formula; system; theory; remark; result
Si0.5Ge0.5(100)-(2×1), with one H on each dimer atom; "etch step (*Si)2GeF2 + HF(g) + H2O(g) → (*Si)GeF3 + *SiH + H2O(g) (HF breaking the Ge-Si back bond, with H2O as the proton's relay; once the site has reacted with 1 HF), at a site where one Ge atom starts bonded to F at 1.74, F at 1.76, Si at 2.39, Si at 2.39 Å, 1.22 nm² cell"; transition-state theory on HSE06-D3(BJ)//r2SCAN+rVV10; "r2SCAN+rVV10 missed its lab check on barriers; a lower path may exist; one random arrangement of the alloy"; "lg(k/s⁻¹) at 25 °C, reactant already adsorbed -20.8; lg(k/s⁻¹) at 250 °C, reactant already adsorbed -6.8; lg(k/s⁻¹) at 600 °C, reactant already adsorbed 0.7"
low-cristobalite SiO2(101) carrying 4.9 single (Q³) SiOH groups per 100 Å²; reaction O-H* + SiH3(NiPr2) → O-SiH2(NiPr2)* + H2 (first ligand exchange), 1.63 nm² supercell; transition-state theory on HSE06-D3(BJ)//r2SCAN+rVV10 with a ωB97M-V cluster correction; r2SCAN+rVV10 missed its lab check on barriers; "lg(k/s⁻¹) for passage over the barrier from the adsorbed state at 100 °C -10.3; lg(k/s⁻¹) for passage over the barrier from the adsorbed state at 200 °C -5.6; lg(k/s⁻¹) for passage over the barrier from the adsorbed state at 300 °C -2.5; lg(k/s⁻¹) for passage over the barrier from the adsorbed state at 400 °C -0.4"
β-Si3N4(0001) substrate with reactive-site densities of 6.0 NH2/nm² and 6.0 NH/nm²; reaction N-H* + ZnEt2 → N-ZnEt* + C2H6 (first ligand exchange), 1.50 nm² surface cell; transition-state theory on rev-vdW-DF2//r2SCAN+rVV10; r2SCAN+rVV10 missed its lab check on barriers; "common logarithm of the rate constant in s⁻¹ for the adsorbed reactant to cross the barrier at 300 °C 2.7; common logarithm of the rate constant in s⁻¹ for the adsorbed reactant to cross the barrier at 400 °C 4.2"
Si(100)-(2×1) passivated with one Cl per dimer atom (two per dimer); "etch step Cl(g) → Cl (on the site's own Si), with the surface's Ge-Si (the named bond) parted (the first reaction of Cl• near the Si-Ge back bond of (*Ge)(*Si)SiCl2; once the site has reacted with 1 Cl2; Ge in place of one of the site's Si neighbours), 1.18 nm² surface cell"; transition-state theory on HSE06-D3(BJ)//r2SCAN+rVV10 with a ωB97M-V cluster correction; "r2SCAN+rVV10 missed its lab check on barriers; another bond may react more easily; includes the strain of a crowded layer; semilocal DFT tends to lower or remove radicals' barriers; the path was followed in a higher electronic state; the saddle may be that of another motion"; "lg(k/s⁻¹) at 25 °C, reactant already adsorbed 11.2; lg(k/s⁻¹) at 250 °C, reactant already adsorbed 11.6"
Si(001)-(2×1) with all other surface sites capped by H; "reaction SiH2Cl2(g) → SiH2Cl* + Cl* (dissociative adsorption; SiH2Cl goes to the As atom and Cl to the Si atom) at the two atoms of one dimer (bare Si and bare As), 2.36 nm² surface cell"; transition-state theory on rev-vdW-DF2//r2SCAN+rVV10; "r2SCAN+rVV10 missed its lab check on barriers; a barrierless path may exist; a lower path may exist"; common logarithm of the rate constant in s⁻¹ for the adsorbed reactant to cross the barrier at 800 °C 9.0
GaN(0001) surface with spectator H adatoms away from the reaction site; reaction NH2* + H* → NH3(g) (recombinative desorption) at two neighbouring top atoms (Ga-NH2 and Ga-H), 0.75 ML H coverage, 1.05 nm² surface cell; transition-state theory on rev-vdW-DF2//r2SCAN+rVV10; "r2SCAN+rVV10 missed its lab check on barriers; the products lie above the transition state; the surface rearranged as it relaxed"; "log10(k/s⁻¹) at 700 °C 6.6; log10(k/s⁻¹) at 900 °C 7.9; log10(k/s⁻¹) at 1100 °C 8.7"
otherwise H-covered AlN(0001); "reaction Mg(C5H5)2(g) + NH2* → NH(MgC5H5)* + C5H6(g) (exchange with a surface group; the two bonds swap partners) at a surface Al atom, H on three top atoms in four, a neighbouring Al bears H, 1.00 nm² cell"; transition-state theory on r2SCAN+rVV10; "not checked against measurements; the surface rearranged as it relaxed"; "log10[k(1100 °C)/s⁻¹], starting from an intermediate 7.1; log10[k(1350 °C)/s⁻¹], starting from an intermediate 8.1; log10[k(1600 °C)/s⁻¹], starting from an intermediate 8.8"
otherwise H-covered Ge(110); reaction CH3* + H* → CH4(g) (recombinative desorption) at two bonded surface atoms (Ge-CH3 and Ge-H), 1.36 nm² cell; transition-state theory on HSE06-D3(BJ)//r2SCAN+rVV10 with a ωB97M-V cluster correction; "r2SCAN+rVV10 missed its lab check on barriers; a higher saddle may lie on the way; the surface rearranged as it relaxed"; "log10(k/s⁻¹) at 300 °C -11.1; log10(k/s⁻¹) at 400 °C -7.5; log10(k/s⁻¹) at 500 °C -4.8"
hydroxylated wurtzite ZnO(0001) with 5.6 bridging OH/nm²; "reaction O-H* + O-GaMe2* → (O)2GaMe* + CH4 (later ligand exchange; following O-H* + GaMe3 → O-GaMe2* + CH4; the grafted Ga is bonded to one O and one OH of the surface), 1.08 nm² surface cell"; transition-state theory on HSE06-D3(BJ)//r2SCAN+rVV10; "r2SCAN+rVV10 missed its lab check on barriers; may be largely strain; the polar slab has an unscreened field"; "log10[k(100 °C)/s⁻¹], starting from an intermediate -2.2; log10[k(200 °C)/s⁻¹], starting from an intermediate 0.9; log10[k(300 °C)/s⁻¹], starting from an intermediate 2.8; log10[k(400 °C)/s⁻¹], starting from an intermediate 4.2"
hydroxylated m-ZrO2(-111) with 4.5 bridging OH groups per nm²; "reaction O-Zr(NMe2)3* + O3 → O-Zr(NMe2)2(NMeCH2-OOOH)* (oxidant's insertion; following O-H* + Zr(NMe2)4 → O-Zr(NMe2)3* + HNMe2; the grafted Zr is bonded to two O of the surface), 1.33 nm² surface cell"; transition-state theory on rev-vdW-DF2//r2SCAN+rVV10; "not checked against measurements; a higher saddle may lie on the way; a lower path may exist; an electron probably moves on adsorption; one determinant describes ozone poorly; the surface has already gained unpaired spins"; "common logarithm of the rate constant in s⁻¹ for the adsorbed reactant to cross the barrier at 100 °C 1.9; common logarithm of the rate constant in s⁻¹ for the adsorbed reactant to cross the barrier at 200 °C 4.4; common logarithm of the rate constant in s⁻¹ for the adsorbed reactant to cross the barrier at 300 °C 6.1; common logarithm of the rate constant in s⁻¹ for the adsorbed reactant to cross the barrier at 400 °C 7.3"
uncovered TiN(100) surface; reaction MoO2Cl2 → MoO2Cl* + Cl* (dissociative adsorption), 1.16 nm² surface cell; transition-state theory on RPBE//r2SCAN+rVV10; r2SCAN+rVV10 missed its lab check on barriers; "common logarithm of the rate constant in s⁻¹ for the adsorbed reactant to cross the barrier at 100 °C 2.2; common logarithm of the rate constant in s⁻¹ for the adsorbed reactant to cross the barrier at 200 °C 4.4; common logarithm of the rate constant in s⁻¹ for the adsorbed reactant to cross the barrier at 300 °C 5.8; common logarithm of the rate constant in s⁻¹ for the adsorbed reactant to cross the barrier at 400 °C 6.8"
2×1-reconstructed clean Si(001) surface at +1.5% biaxial in-plane strain; "reaction Sn (second layer) + Si (top layer) → Sn (top layer) + Si (second layer) (direct exchange between the top two layers; the two bonded atoms swap places directly, with no adatom or vacancy to help), 2.44 nm² surface cell"; transition-state theory on rev-vdW-DF2//r2SCAN+rVV10; "not checked against measurements; a bare dimer is flat rather than buckled in some state; on this stretched face a flat dimer may be lower"; "log10(k/s⁻¹) at 400 °C 5.9; log10(k/s⁻¹) at 600 °C 7.6; log10(k/s⁻¹) at 800 °C 8.6; log10(k/s⁻¹) at 1000 °C 9.4"
H-covered GaN(0001), with one Al atom in the nearest like top site that isn't bonded to the site; reaction H* + H* → H2(g) (recombinative desorption) at two neighbouring top atoms (Ga-H and Ga-H), H on three top atoms in four, 1.05 nm² cell; transition-state theory on rev-vdW-DF2//r2SCAN+rVV10; r2SCAN+rVV10 missed its lab check on barriers; "log10(k/s⁻¹) at 700 °C 2.2; log10(k/s⁻¹) at 900 °C 4.4; log10(k/s⁻¹) at 1100 °C 5.9"
Ti(0001) with 3.4 F per nm² on its terrace; etch step *TiF3 + *F → TiF4(g) (the Ti is an adatom, and takes F from the terrace), 1.19 nm² cell; transition-state theory on rev-vdW-DF2//r2SCAN+rVV10; "not checked against measurements; a higher saddle may lie on the way; its electronic state is in doubt; r2SCAN+rVV10's magnetism here may be an artefact; the products lie above the transition state"; "log10(k/s⁻¹) for barrier crossing at 25 °C 4.6; log10(k/s⁻¹) for barrier crossing at 250 °C 8.3; log10(k/s⁻¹) for barrier crossing at 600 °C 10.2"
clean a-HfO2 slab; reaction HfCl4 → HfCl3* + Cl* (dissociative adsorption), 1.19 nm² supercell; transition-state theory on r2SCAN+rVV10; "this method missed its lab check on barriers; a lower path may exist; one patch of a glass that a learned potential made"; "lg(k/s⁻¹) for passage over the barrier from the adsorbed state at 100 °C 5.8; lg(k/s⁻¹) for passage over the barrier from the adsorbed state at 200 °C 7.2; lg(k/s⁻¹) for passage over the barrier from the adsorbed state at 300 °C 8.1; lg(k/s⁻¹) for passage over the barrier from the adsorbed state at 400 °C 8.8"
4H-SiC(0001), with one OH on each top Si atom; etch step (*C)3Si(OH) + HF(g) + HF(g) → (*C)2SiF(OH) + *CH + HF(g) (HF breaking the Si-C back bond, with a second HF as the proton's relay), 0.98 nm² cell; transition-state theory on HSE06-D3(BJ)//r2SCAN+rVV10 with a ωB97M-V cluster correction; "r2SCAN+rVV10 missed its lab check on barriers; on the hexagonally stacked one of this polytype's two terraces"; "log10 of the rate constant in s⁻¹ for passage from the adsorbed state through the TS at 25 °C -47.6; log10 of the rate constant in s⁻¹ for passage from the adsorbed state through the TS at 250 °C -21.8; log10 of the rate constant in s⁻¹ for passage from the adsorbed state through the TS at 600 °C -8.1"
2×1-reconstructed clean Si(001) surface at +1.5% biaxial in-plane strain; reaction Al (adatom) + Si (top layer) → Al (top layer) + Si (adatom) (an adatom's exchange into the top layer), 2.44 nm² surface cell; transition-state theory on r2SCAN+rVV10; "not checked against measurements; a bare dimer is flat rather than buckled in some state; a higher saddle may lie on the way; its electronic state is in doubt; on this stretched face a flat dimer may be lower"; "log10(k/s⁻¹) at 400 °C 4.3; log10(k/s⁻¹) at 600 °C 6.3; log10(k/s⁻¹) at 800 °C 7.5; log10(k/s⁻¹) at 1000 °C 8.4"
InF3 (01-12) surface; ligand transfer F* + Si(CH3)4 → CH3* + SiF(CH3)3, which hands CH3 to a top In atom (originally bonded to 6 F), 1.17 nm² surface cell; transition-state theory on rev-vdW-DF2//r2SCAN+rVV10; "r2SCAN+rVV10 missed its lab check on barriers; a lower path may exist"; "lg(k/s⁻¹) at 150 °C, reactant already adsorbed 3.8; lg(k/s⁻¹) at 250 °C, reactant already adsorbed 5.5; lg(k/s⁻¹) at 350 °C, reactant already adsorbed 6.6"
Re(0001) with 8.6 O per nm² on its terrace; etch step *ReO2 + *O → ReO3(g) (the Re is an adatom, and takes O from the terrace), 1.05 nm² cell; transition-state theory on r2SCAN+rVV10; "not checked against measurements; a higher saddle may lie on the way; the products lie above the transition state"; "log10(k/s⁻¹) for barrier crossing at 25 °C -9.3; log10(k/s⁻¹) for barrier crossing at 250 °C 0.4; log10(k/s⁻¹) for barrier crossing at 600 °C 5.6"
InN(10-10) surface without adsorbates; "reaction SiH4(g) → SiH3* + H* (dissociative adsorption; SiH3 goes to the N atom and H to the In atom) at two bonded surface atoms (bare In and bare N), 1.61 nm² surface cell"; transition-state theory on HSE06-D3(BJ)//r2SCAN+rVV10; r2SCAN+rVV10 missed its lab check on barriers; "common logarithm of the rate constant in s⁻¹ for the adsorbed reactant to cross the barrier at 400 °C 11.1; common logarithm of the rate constant in s⁻¹ for the adsorbed reactant to cross the barrier at 550 °C 11.3; common logarithm of the rate constant in s⁻¹ for the adsorbed reactant to cross the barrier at 700 °C 11.4"
clean Ge(001)-2×1; reaction Ga (adatom) + Ge (top layer) → Ga (top layer) + Ge (adatom) (an adatom's exchange into the top layer), 2.56 nm² cell; transition-state theory on HSE06-D3(BJ)//r2SCAN+rVV10; not checked against measurements; "log10(k/s⁻¹) at 300 °C 4.7; log10(k/s⁻¹) at 400 °C 5.9; log10(k/s⁻¹) at 500 °C 6.8"
hydroxylated rutile-SnO2(110) carrying 4.7 terminal OH nm⁻² and 4.7 bridging OH nm⁻²; reaction O-H* + InCl3 → O-InCl2* + HCl (first ligand exchange), 1.29 nm² surface cell; transition-state theory on ωB97M-V//r2SCAN+rVV10; "r2SCAN+rVV10 missed its lab check on barriers; other bonds change too; sensitive to the slab's thickness; the products lie above the transition state"; "common logarithm of the rate constant in s⁻¹ for the adsorbed reactant to cross the barrier at 100 °C -2.3; common logarithm of the rate constant in s⁻¹ for the adsorbed reactant to cross the barrier at 200 °C 0.9; common logarithm of the rate constant in s⁻¹ for the adsorbed reactant to cross the barrier at 300 °C 2.9; common logarithm of the rate constant in s⁻¹ for the adsorbed reactant to cross the barrier at 400 °C 4.3"
RuAl(110) with 1.0 Cl per nm² on its terrace; etch step *Al + *Cl → AlCl(g) (the Al is an adatom, and takes Cl from the terrace), 1.00 nm² cell; transition-state theory on r2SCAN+rVV10; "not checked against measurements; r2SCAN+rVV10's magnetism here may be an artefact; the products lie above the transition state"; "log10(k/s⁻¹) for barrier crossing at 25 °C 5.1; log10(k/s⁻¹) for barrier crossing at 250 °C 8.6; log10(k/s⁻¹) for barrier crossing at 600 °C 10.4"
Ru(0001) with 1.0 F per nm² on its terrace; etch step *RuO2F + *F → RuO2F2(g) (the Ru is an adatom, and takes F from the terrace), 1.01 nm² cell; transition-state theory on RPBE//r2SCAN+rVV10; "not checked against measurements; a higher saddle may lie on the way; the products lie above the transition state"; "log10(k/s⁻¹) for barrier crossing at 25 °C 9.1; log10(k/s⁻¹) for barrier crossing at 250 °C 10.8; log10(k/s⁻¹) for barrier crossing at 600 °C 11.7"